Computed values

According to LAK on r2SCAN geometries, an O atom (bonded to 1 In, 1 Ga and 1 Zn; 3.72 Å from the defect) at interstitial H (charge -1; as H on metal; nearest metals Zn at 1.6 Å, Ga at 1.7 Å, Zn at 3.0 Å, Zn at 3.2 Å and Ga at 3.3 Å) in amorphous-phase InGaZnO$_4$ (remark: such values missed their lab check; a learned potential made the glass; usually not the lowest form at this charge) has a ¹⁷O quadrupole coupling C_Q (eQV_zz/h) of 4.59 MHz.